compound & space group & case & functional & remark & highest-frequency Γ mode without LO–TO splitting [cm^-1] \\
\hline
Cd₉Li & P4/mmm & at the lattice parameters of Ag₉Li & r²SCAN & without LO-TO splitting & 452 \\